DFT results

Within BEEF-vdW + harmonic transition-state theory on rescaled rev-vdW-DF2 geometries and vibrations, outward diffusion of N at the Si/Ti-terminated C54-TiSi2(131) surface (axes a < b < c, the most weakly bound atom of an adsorbed layer of 5.4 N atoms/nm² (4 per cell), with the others left on the surface, from its most stable site 2.15 to 4.3 Å deep to that up to 2.15 Å deep) (remark: not checked against measurements) is found to have a log10 k (k in s⁻¹) at 200 °C of -0.5, a log10 k (k in s⁻¹) at 300 °C of 1.9 and a log10 k (k in s⁻¹) at 400 °C of 3.6.
Within r²SCAN+rVV10 + harmonic transition-state theory on rescaled rev-vdW-DF2 geometries and vibrations, H diffusion toward the bulk at the Ru(10-10) surface (the most weakly bound atom of an adsorbed layer of 10.1 H atoms/nm² (7 per cell), with the others left on the surface, from its most stable site on the surface to that up to 2.15 Å deep, no tunneling) (remark: not checked against measurements) is found to have a log10 k (k in s⁻¹) at 200 °C of 1.2, a log10 k (k in s⁻¹) at 300 °C of 3.2 and a log10 k (k in s⁻¹) at 400 °C of 4.7.